Simulation summary

Calculations on interstitial C at the coincidence interface of C54 TiSi2(001) with Si-terminated 3C-SiC(111) (solute coverage of one atom per 0.59 nm², surface unit cells matched 3:7, relative rotation 10.7°, 1.6% and 1% strain on SiC, a < b < c setting) with r2SCAN meta-GGA (remark: not checked against measurements; an idealized interface, with no sites tried inside the SiC; on the faces it's nearly two separate defects) yield a free surface segregation energy, bulk TiSi2 interstitial site → TiSi2 fracture surface (negative when surface-bound) of -2.22 eV.